When a (102)-oriented surface of WZrN₂ (space group P4/mmm) is calculated with r²SCAN, the vacuum work function is 4.1 eV.

When a (11-1)-oriented surface of Au₂Ni₄Si₇ (space group C2/m) (non-spin-polarized) is calculated with r²SCAN, the vacuum work function is 5.0 eV.

We ran r²SCAN on a (11-22)-oriented surface of δ-SnAu and found that its vacuum work function is 4.4 eV.

We ran r²SCAN on a (10-10)-oriented surface of Sn₄Co₈Y₃ (space group P6₃mc) and found that its vacuum work function is 3.0 eV.

When a (11-22)-oriented surface of Co₂BiO₆ (space group P-31m) is calculated with r²SCAN, the vacuum work function is 6.2 eV.

We ran r²SCAN on a (110)-oriented surface of RuLa₂ (space group Pnma) and found that its vacuum work function is 2.7 eV.

We ran r²SCAN on a (210)-oriented surface of NiMoSi (space group Pnma) (non-spin-polarized) and found that its vacuum work function is 4.9 eV.

We ran r²SCAN on a (116)-oriented surface of Pd₇Co (space group I4/mmm) and found that its vacuum work function is 5.0 eV.

We ran r²SCAN on a (101)-oriented surface of Ga₃CoTm (space group Pnma) and found that its vacuum work function is 4.0 eV.

We ran r²SCAN on a (110)-oriented surface of Pt₃Fe₅ (space group Cmmm) and found that its vacuum work function is 4.5 eV.

We ran r²SCAN on a (101)-oriented surface of Ni₈BaAs₄ (space group I4/m) (non-spin-polarized) and found that its vacuum work function is 3.6 eV.

When a (201)-oriented surface of Cu₂Y₃ (space group P4/mbm) is calculated with r²SCAN, the vacuum work function is 3.3 eV.

We ran r²SCAN on a (130)-oriented surface of Ti₄SiC₂ (space group Cmcm) and found that its vacuum work function is 4.2 eV.

We ran r²SCAN on the (211) surface of MoNi4As2 (space group P42/mnm) (no spin) and found that its vacuum work function is 4.9 eV.

When a (11-22)-oriented surface of Hf₅Ge₃ (space group P6₃/mcm) is calculated with r²SCAN, the vacuum work function is 3.8 eV.

When the (111) surface of MnSn2 (space group I4/mcm) is calculated with r²SCAN, the vacuum work function is 4.2 eV.

When a (110)-oriented surface of B20 OsSi is calculated with r²SCAN, the vacuum work function is 5.3 eV.

We ran r²SCAN on the (100) surface of Sr3Rh4Pb13 (space group Pm-3n) and found that its vacuum work function is 3.4 eV.

We ran r²SCAN on a (100)-oriented surface of CuCoLa₃ (space group P-1) (non-spin-polarized) and found that its vacuum work function is 2.6 eV.

When a (210)-oriented surface of NiNbGe (space group Pnma) (non-spin-polarized) is calculated with r²SCAN, the vacuum work function is 4.6 eV.

When a (131)-oriented surface of NbTi₅C₆ (space group C2/m) is calculated with r²SCAN, the vacuum work function is 4.2 eV.

When a (103)-oriented surface of Al₂ZnAu₇ (space group I4/mmm) is calculated with r²SCAN, the vacuum work function is 4.8 eV.

When a (01-18)-oriented surface of eta-Hf₃N₂ is calculated with r²SCAN, the vacuum work function is 2.8 eV.

When the (100) surface of MnFe2Ga3 (space group Cmmm) is calculated with r²SCAN, the vacuum work function is 4.6 eV.